Simulation summary

| crystal | case | theory | remark | ground-state q_Bader(Hf) [e] | Bader charge of Hf with the core hole (hole charge included) [e] |
|---|---|---|---|---|---|
| HfO2(-111) (monoclinic, hydroxylated, 2.3 terminal OH + 2.3 bridging OH + 2.3 H2O per nm²) | surface Hf atom (bonded to 6 O, and to Cl of the adsorbate; 2.4 Å below the adsorbate-free surface's top heavy atom) beside reacted HCl (split into Cl (on Hf) and H (on O)), surface coverage 0.76 nm⁻² | r²SCAN on r²SCAN+rVV10 geometries | other products may be lower | 2.62 | 2.75 |